First-principles data

With r²SCAN, we obtain for the InHf (100) surface (P4/mmm) (terminated by a half-occupied layer of In over Hf) an electron work function of 4.19 eV.
Calculations on the Ni₃Co₄ (001) surface (Immm) (terminated by Ni over Co, Ni, Co and Ni) with r²SCAN yield an electron work function of 4.41 eV.